Within r²SCAN molecular dynamics, the recoil ejection of Sb from the surface of pristine (110) facet of GaSb (primary knock-on atom Sb in the topmost position, 3 Sb–Ga bonds to the slab, directed along the normal toward vacuum, 1.58 nm² cell, 0 K) (remark: not checked against measurements; from the kinematics of one elastic head-on hit from behind, so not a sputtering threshold) is found to have a minimum He ion energy to give the threshold recoil of 62.6 eV, a minimum Ne ion energy to give the threshold recoil of 15.8 eV, a minimum Ar ion energy to give the threshold recoil of 10.4 eV, a minimum Kr ion energy to give the threshold recoil of 7.98 eV, a minimum Xe ion energy to give the threshold recoil of 7.72 eV and a minimum electron energy to give the threshold recoil of 325 keV. Within r²SCAN molecular dynamics, the recoil ejection of O from the surface of initially clean TiN(100) surface with O added to a coverage of 11.2 × 10¹⁴ cm⁻² (primary knock-on atom O in the topmost position, 2 O–Ti bonds to the slab, directed along the normal toward vacuum, 0.71 nm² cell, 0 K) (remark: not checked against measurements; from the kinematics of one elastic head-on hit from behind, so not a sputtering threshold) is found to have a minimum He ion energy to give the threshold recoil of 15.3 eV, a minimum Ne ion energy to give the threshold recoil of 9.91 eV, a minimum Ar ion energy to give the threshold recoil of 12.0 eV, a minimum Kr ion energy to give the threshold recoil of 18.2 eV, a minimum Xe ion energy to give the threshold recoil of 25.2 eV and a minimum electron energy to give the threshold recoil of 66.9 keV. Within r²SCAN molecular dynamics, the recoil ejection of Cu from the surface of clean Cu(111) surface after addition of 18.2 H/nm² (surface-normal outward recoil, Cu with 9 Cu-Cu / 3 Cu-H bonds to the surface, 0.85 Å below the topmost atom, lateral cell 0.66 nm², 0 K) (remark: this method missed its lab check on differences between elements' cohesive energies; it probably has to squeeze past another atom; from the kinematics of one elastic head-on hit from behind, so not a sputtering threshold) is found to have a minimum He ion energy to give the threshold recoil of 25.1 eV, a minimum Ne ion energy to give the threshold recoil of 7.65 eV, a minimum Ar ion energy to give the threshold recoil of 5.90 eV, a minimum Kr ion energy to give the threshold recoil of 5.70 eV, a minimum Xe ion energy to give the threshold recoil of 6.37 eV and a minimum electron energy to give the threshold recoil of 142 keV. The recoil ejection of O from the surface of monolayer of MoS2, then modified (S replaced by 2 O: 2.9 per nm²) (kick along the outward normal to the O atom, which has 1 O-Mo bond to the surface and is outermost, 1.40 nm² cell at 0 K) was studied in r²SCAN molecular dynamics (remark: not checked against measurements; from the kinematics of one elastic head-on hit from behind, so not a sputtering threshold), where its minimum He ion energy to give the threshold recoil equals 11.1 eV, its minimum Ne ion energy to give the threshold recoil equals 7.23 eV, its minimum Ar ion energy to give the threshold recoil equals 8.74 eV, its minimum Kr ion energy to give the threshold recoil equals 13.3 eV, its minimum Xe ion energy to give the threshold recoil equals 18.4 eV and its minimum electron energy to give the threshold recoil equals 49.6 keV.